DFT results

Calculations on the Cl_O-Hf_Zr associate in monoclinic ZrO2 (q = +1, 3-fold coordinated O site, host O–Zr bond lengths 2.05–2.16 Å) with r2SCAN (remark: such values missed their lab check) yield an initial-state O 1s core-level binding energy shift relative to the pristine crystal for an atom 5.0 Å from the defect center of 0.32 eV and an initial-state O 1s core-level binding energy shift relative to the pristine crystal for an atom 5.4 Å from the defect center of 0.39 eV.
Calculations on the band of the antisymmetric B-H stretch of BH2 bonded to B and N (2 modes per cell) at the reacting site after the step N-H* + B2H6 → N-B2H5* + H2 on β-Si3N4(0001) covered with NH2 (6.0 nm⁻²) and NH (6.0 nm⁻²) (cell area 1.5 nm²) with PBEsol (remark: the product may have lower forms) yield an average length of the stretching bonds of 1.210 Å.
Calculations on Si–Si bond scission by OH⁻ in water for the silicon model cluster Si(SiH3)(OH)2–SiH3 (with 4 extra explicit water molecules and 1 M etchant, via an associative route) with LC-ωPBE-D3(BJ)/SMD//B3LYP-D4 (remark: this method missed its lab check; the change with temperature is unreliable) yield a decadic logarithm of the Eyring–Polanyi rate per bond in s⁻¹ at 80 °C with etchant at 1 mol dm⁻³ of 4.0.
Calculations on an O atom (bonded to 2 In and 1 Ga; 2.06 Å from the defect) at interstitial H (charge -1; as a hydroxyl; nearest metals Ga at 2.5 Å, Ga at 2.6 Å, In at 2.9 Å, In at 3.1 Å and Ga at 3.3 Å) in amorphous In-Ga oxide (In:Ga = 1:2) with r2SCAN (remark: such values missed their lab check; a learned potential made the glass; it may ionize in a larger cell; metals trap two of the electrons, and in HSE06 such forms are almost never as stable as charge +1) yield a nuclear quadrupole coupling constant C_Q of ¹⁷O of 3.72 MHz and an EFG asymmetry parameter η of 0.22.
Calculations on one Kr atom in a-La2Si2O7 (most stable site in a single supercell, center 2.61 Å from the nearest unperturbed host atom, shortest guest–host distance d(Kr–O) = 2.85 Å, static) with r²SCAN+rVV10 (remark: a learned potential made the glass) yield a net Bader charge of the krypton atom of 0.01 e, a Δr_max of the host atoms of 0.28 Å and a glass strain energy of 0.23 eV.
With r²SCAN+rVV10, we obtain for the reaction O-WF3(OH)2* + H2O → O-WF2(OH)3* + HF (co-reactant's ligand exchange; following O-H* + WF6 → O-WF5* + HF and then O-WF5* + H2O → O-WF4(OH)* + HF and then O-WF4(OH)* + H2O → O-WF3(OH)2* + HF; the grafted W is bonded to one O of the surface) on α-cristobalite SiO2(101) with a single-silanol surface concentration of 4.9 × 10¹⁴ cm⁻² (1.63 nm² supercell) a post-reaction bond distance R(W-O) of the newly formed bond of 1.97 Å.
Calculations on the gas-phase protolysis Sn(CH3)4 + HI → Sn(CH3)3I + CH4 with PBE0-D3(BJ)//ωB97X-D3(BJ) yield an enthalpy of reaction at 298 K of -149.0 kJ/mol.
With rev-vdW-DF2, we obtain for solid C12H36AsClN2Si4 (SMILES C[Si](C)(C)N([As](Cl)N([Si](C)(C)C)[Si](C)(C)C)[Si](C)(C)C) (orthorhombic molecular crystal in Pbca with 8 formula units in the unit cell) an average arsenic–chlorine bond length of 2.312 Å, an average arsenic–nitrogen bond length of 1.883 Å, an average silicon–nitrogen bond length of 1.780 Å, an average silicon–carbon bond length of 1.882 Å, a smallest intermolecular H–H separation of 2.10 Å and a shortest Cl···H contact between neighbouring molecules of 2.91 Å.
Calculations on the reaction Al(N(CH3)2)3* → Al(N(CH3)2)2* + N(CH3)2* on Al-terminated θ-CuAl2(001) precovered with 1.1 iPr-amd per nm² (1.83 nm² cell, iPr-amd: N,N'-diisopropylacetamidinate) with harmonic transition-state theory on rev-vdW-DF2 (remark: this method missed its lab check on clean surfaces' barriers; may be too fast, as any rise to the separated fragments isn't counted) yield a log10 of the reactive sticking probability at 300 °C, assuming no blocking by the layer of 0.0.
With harmonic transition-state theory on optB88-vdW//rev-vdW-DF2, we obtain for the ligand-loss step (cyclo[C(CHCH3)CHCHCHCH])Ir(COD)(ad) → cyclo[C(CHCH3)CHCHCHCH](ad) + Ir(COD)(ad) on the (211) facet of Ir (cod: 1,5-cyclooctadiene) (remark: the same calculation in rev-vdW-DF2 missed its lab check on barriers; an adsorbate's ring lies on the surface, and has nearly left its metal) a 200 °C forward rate constant, log10(k/s⁻¹) of 6.7, a 300 °C forward rate constant, log10(k/s⁻¹) of 7.8 and a 400 °C forward rate constant, log10(k/s⁻¹) of 8.6.
Calculations on the reaction W-O + HF → W-F + H-O of one molecule with one W-O bond in a-WO3 (one typical bond, r = 1.93 Å, θ(W–O–W) = 109°, nearest neighbors of attacked W: 6 O, of leaving O: 2 W) with rev-vdW-DF2 on r²SCAN+rVV10 geometries (remark: not checked against measurements; a learned potential made the glass; its cells are open ones, with large voids; the search is unsure in glasses with a metal) yield a pre-reactive complex energy relative to the separated reactants (free molecule and empty glass) of -0.40 eV.
Calculations on Mn on the Ni site at the (101) twin boundary in MnP-type NiSi (solute coverage 0.99 atoms/nm²) with PBEsol + Landauer transport (remark: the same calculation in r2SCAN missed its lab check on pure metals' clean boundaries; a lower structure may exist; the solute hardly binds there; the solute's site lies off the boundary plane; the functionals differ widely on the added resistance; what a magnetic solute adds depends strongly on the functional; may not be converged) yield a specific resistance for spin-up electrons of 2.77 fΩ m² and a spin-down resistance-area product of 3.39 fΩ m².
Calculations on interstitial C near the SiO2 interfaces with the +c and −c polar faces of 4H-SiC (interface model 3) (5.4 Å into the 4H-SiC from interface 2, the C face, (000-1), of 4H-SiC against SiO2, bonded to 1 C + 2 Si at charge +2, bonded to 4 Si at charge -2, Fermi level at the VBM of 4H-SiC, against graphite) with r2SCAN (remark: one site in one model; the defect moves or rebonds away from this site; its depth differs with its charge; not checked against measurements) yield a defect formation energy in charge state -2 of 11.27 eV.
With PBEsol on HSE06 geometries, we obtain for the Sc_Hf-Y_Zr associate in ordered Hf0.5Zr0.5O2 [Pc] (polar orthorhombic phase, Hf and Zr in alternate (001) planes, charge -1, spin 1/2, about C1 symmetry, nucleus: Zr with 7 O at 1.99 to 2.27 Å, 3.13 Å from the atom with the most spin) (remark: this charge is never the stable one) a quadrupolar coupling constant of ⁹¹Zr of 29.4 MHz and a Voronoi atomic spin population ρ of -0.004 electrons.
Calculations on an O atom (bonded to 4 Zn; 3.88 Å from the defect) at an O vacancy (charge +2; the missing O was bonded to 1 Ga and 3 Zn; nearest metals Zn at 2.2 Å, Ga at 2.3 Å, Zn at 2.5 Å, Zn at 2.6 Å and Ga at 3.1 Å) in a-In–Ga–Zn–O with cation ratio In:Ga:Zn = 1:3:6 with HSE06 on r²SCAN geometries (remark: such values missed their lab check; a learned potential made the glass; includes a lasting rearrangement of the glass) yield a nuclear quadrupole coupling constant C_Q of ¹⁷O of 2.22 MHz.
With HISS, we obtain for O_i near the a-Al2O3/a-In3GaZn2O8 interface (1.4 Å into amorphous Al2O3 from interface 2, bonded to 1 Al + 2 O at charge +2 and to 3 Al + 1 In at charge -2) (remark: one site in one model; the glass itself may hold the carrier; the same calculation in HSE06 missed its lab check) a +2/+1 CTL referenced to the VBM of amorphous In3GaZn2O8 of 0.41 eV and a +1/0 CTL referenced to the VBM of amorphous In3GaZn2O8 of 0.59 eV.
With HSE06, we obtain for the point defect S_Ge in Ge (net charge +2 e) (remark: from a small supercell, whose images affect the defect strongly) a d_S–Ge (4 nearest Ge) of 2.53 Å and a S–Ge stretching force constant for the 4 nearest Ge neighbors of 1.3 eV/Å².
With r²SCAN+rVV10, we obtain for a top Al atom (originally bonded to 6 F) carrying 2 THF on α-AlF3(01-12) at its sixfold site (1.92 nm² cell) (remark: a state may be metastable) a q_Bader(Al) of 2.64 e, an overall QTAIM (Bader) charge of the ligands of 0.11 e, an outward displacement of the Al atom of 1.68 Å, a shortest surface bond of the Al atom of 1.79 Å and a number of unbroken bonds between the Al atom and the surface of 4.
Calculations on breakdown of CHCHC already adsorbed on rhodium (100) into C2H2* and adsorbed C with harmonic transition-state theory on RPBE//rev-vdW-DF2 yield a 200 °C forward rate constant, log10(k/s⁻¹) of 9.3, a 300 °C forward rate constant, log10(k/s⁻¹) of 10.0, a 400 °C forward rate constant, log10(k/s⁻¹) of 10.4 and a lg(k_rev/s⁻¹) at 300 °C, site-normalised, unit coverages of 0.1.
Calculations on the band of the Ge-Cl stretch of Cl bonded to Ge (one mode per cell) at the reacting site before the step Cl* + H* → HCl(g) (at two top atoms that face each other across a trough (Ge-Cl and Ge-H)) on H-terminated Si(110) (apart from the reaction site) (cell area 1.3 nm²) with PBEsol yield a harmonic vibrational frequency of 360 cm^-1.
Calculations on the reaction Ti(CH3)(NH2)Cp2* → Ti(NH2)Cp2* + CH3* on N/Ti-terminated TiN(100) with r²SCAN+rVV10//rev-vdW-DF2 (remark: the same calculation in rev-vdW-DF2 missed its lab check; only an estimate, as no saddle converged) yield a forward barrier Ea,fwd, referenced to the adsorbed reactant of 0.30 eV.
With r²SCAN+rVV10, we obtain for the etch step *Al + *NH2 + HBr(g) → *Al-Br + NH3(g) (HBr turning NH2 into NH3; once the site has reacted with 1 HBr) on AlN(10-10), with one F on each top Al and one H on each top N (0.93 nm² cell) (remark: the reference surface relaxed to a lower form) a zero-point vibrational energy (ZPVE) correction to the pre-reaction adsorption energy of 0.03 eV.
Calculations on the point defect Ge_Y in cubic Y2O3 [Ia-3] (charge 0, spin 1/2, on the Y site with 6 O at a mean 2.28 Å, about C3 symmetry, nucleus: Y with 6 O at 2.26 to 2.31 Å, 5.17 Å from the atom with the most spin, mean of 3 alike) with PBEsol on HSE06 geometries (remark: this charge is never the stable one; the isotropic part lacks core polarization) yield an isotropic hyperfine constant a of yttrium-89 of -1.03 MHz and an anisotropic ⁸⁹Y hyperfine parameter b (A∥ = a + 2b) of -0.03 MHz.
With r²SCAN+rVV10, we obtain for (Ca, W):ZrO2, antipolar orthorhombic Pbca, Ca/(all cations) = 6.25%, W/(all cations) = 6.25% (fully relaxed, single Zr28Ca2W2O64 SQS) an O effective coordination number of 3.3 and a d_mean(O), bond length of 2.130 Å.
With RPBE on r²SCAN geometries, we obtain for the point defect Au_Si in Ni3Si [Pm-3m] (remark: not checked against measurements) a dissolution energy of Au with elemental bulk Au and Si as reference states of 2.82 eV.
Calculations on a C atom (in a molecule with no bond to the surface; bonded to O and Ru; one of 3 alike) of intact adsorbed tricarbonyl(2,3-dimethylbutadiene)ruthenium on a-Al2O3 (7.2 OH/nm²) (coverage 0.90 × 10¹⁴ cm⁻²) with r²SCAN on r²SCAN+rVV10 geometries (remark: one small patch, and a learned potential made the glass; the surface is metastable, as it has a lower form) yield a ground-state Bader charge of C of 0.99 e, a Bader charge of C with the core hole (hole charge included) of 0.42 e, a change in adsorbate Bader electron population from the ground state to the core-hole state (overestimates electron transfer) of 0.07 and a range of initial-state C 1s core-level shifts among like atoms (max − min) of 0.24 eV.
Calculations on the point defect Re_C in cubic diamond (C) (spin state with total moment 1 μB for defect charge 0 and 0 μB for defect charge -1) with DD-r²SCAN (remark: such values missed their lab check) yield an Eem^vert (e⁻ capture, initial q = 0) of 2.19 eV, a vertical excitation energy from the defect level to the CBM, initial charge state -1 of 2.25 eV, a vertical transition energy for radiative hole capture, initial charge state -1 of 3.34 eV and a vertical optical transition energy for hole ionization at q = 0 of 3.40 eV.
Calculations on HCOOH adsorbed on Ru(0001) precovered with 1.3 cod per nm² (1.59 nm² cell, cod: 1,5-cyclooctadiene) with r²SCAN+rVV10//rev-vdW-DF2 (remark: the same calculation in rev-vdW-DF2 missed its lab check on clean surfaces) yield a binding energy to the surface (negative if bound) of -0.89 eV.
With PBEsol ΔSCF on r²SCAN geometries, we obtain for Ba on Hf's site next to Ba on Hf's site in monoclinic HfO2 [P21/c] (charge 0, on the O site with 3 Hf at 2.04 to 2.14 Å, atom: Ba with 10 O at 2.34 to 3.25 Å, part of the defect) (remark: such values missed their lab check, which had only other elements) a Ba 3d XPS chemical shift vs. Ba on the Hf site (q = -2) of 1.94 eV.
Calculations on the point defect Na_Ti in Ti [P63/mmc] with RPBE on r²SCAN geometries (remark: not checked against measurements) yield a dissolution energy of Na, referenced to bulk Na of 2.35 eV.
With HISS, we obtain for H interstitial near the Al2O3–Ge(001) interface (0.2 Å into the Ge from interface 1, the upper (001) face of Ge against Al2O3, bonded to 1 O at charge +1, bonded to 1 Ge at charge -1) (remark: one site in one model; not converged with the cell's size; its depth differs with its charge; the same calculation in HSE06 missed its lab check) an effective correlation energy U for defect charge q = 0 of -1.44 eV.
With r²SCAN+rVV10 on rev-vdW-DF2 geometries, we obtain for an ordered monolayer of the sulfonic acid C10H5F17O3S (R-SO3H → RSO3* + ½ H2, R = 1H,1H,2H,2H-perfluorodecyl) on bare Co(0001) surface (1-molecule cell, 3.17 molecules/nm²) (remark: not checked against measurements) a SAM formation energy per molecule vs the unfunctionalized surface and gas-phase precursor (negative if exothermic) of -2.36 eV and a work function of the bare surface of 5.11 eV.